First-principles data

- zinc-blende BN, C_N–H_i, charge -1, spin 1/2, about Cs symmetry, nucleus: B with 1 C at 1.56 Å and 3 N at 1.58 to 1.59 Å, 2.16 Å from the atom with the most spin: r2SCAN on HSE06 geometries (remark: this charge is never the stable one; in a test radical the isotropic part was over 25% off the all-electron value) isotropic ¹¹B hyperfine coupling a 26.4 MHz, axial ¹¹B hyperfine coupling b (A∥ = a + 2b) 2.02 MHz